{"compound": "chlorine-passivated Si(100)-2×1 surface with a single Cl on every dimer atom", "system": "surface Cl atom (bonded to Si of the adsorbate; 3.6 Å above the adsorbate-free surface's top heavy atom) beside reacted Si2H6 (split into ClH3Si (with Cl from the slab, with no bond to the surface) and SiH3 (on Si)), adsorption density 0.85 nm⁻²", "method": "HSE06 ΔSCF on r²SCAN+rVV10 geometries", "remark": "its lab check passed, but had no case like this; other products may be lower", "Cl 2p3/2 BE (vs. E_vac of the adsorbate-free surface, one-point calibration to experiment) [eV]": 205.17}